PBEsol ΔSCF on HSE06 geometries gives an O atom (bonded to 1 Ga at 1.86 Å, 2 Zn at 1.99 to 2.11 Å and 1 Hf at 2.31 Å; 2.9 Å from the defect's centre; 0.8 Å into the amorphous InGaZn4O7 from the interface) at an O vacancy with 2 N in place of 2 O beside it (charge +2; 0.8 Å into the amorphous InGaZn4O7 from the interface) in a stack of a-HfO₂/a-InGaZn₄O₇ stack (remark: atoms' shifts narrowly missed their lab check; one small model of the interface; includes a wider rearrangement of the stack; atoms move off their sites) a ΔBE (O 1s, same atom, with defect minus without) of -0.16 eV, an initial-state component of the O 1s CLS vs. the same atom in the defect-free cell of -0.05 eV and a core-hole screening contribution to the O 1s shift with respect to the same atom in the absence of the defect of -0.11 eV.
HSE06 predicts that a Si vacancy with added 3 H near the interface of Si3N4 on Si(001) (1.2 Å into the Si from interface 1) (remark: one site in one model; its depth differs with its charge) has a total spin magnetization in charge state +1 of 0.00 μB.
r2SCAN+rVV10 gives the etch step PF3(g) → F (on 1 Si) + PF2 (on 1 N and 1 Si) (PF3 breaking its P-F bond) on clean (0001) face of beta-Si₃N₄ (cell area 1.50 nm²) (remark: the saddle covers only a later part of the step; the surface is metastable, as it has a lower form) an outward dipole moment of the cell at the TS relative to the unreacted surface of -0.15 e Å.
RPBE//rev-vdW-DF2 gives OH adsorbed on Si-terminated IrSi(011) (axes b < a < c) precovered with 5.1 OH per nm² (supercell area of 1.57 nm²) (remark: the same calculation in rev-vdW-DF2 missed its lab check on clean surfaces; the layer rearranges into a higher form than its reference, and a lower one may exist) an E_f (vs. H₂O(g), H₂(g)) of 0.47 eV and an E_ads − E_ads(clean surface), positive if weaker of 1.44 eV.